Computed values

PBEsol on HSE06 geometries predicts that Tc_i in c-Si (charge -1, spin 1, about Td symmetry, nucleus: Tc with 10 Si at 2.44 to 2.72 Å, part of the defect and with the most spin) (remark: sensitive to the k-mesh) has a net spin on the atom (in its Voronoi cell) of 0.475 electrons.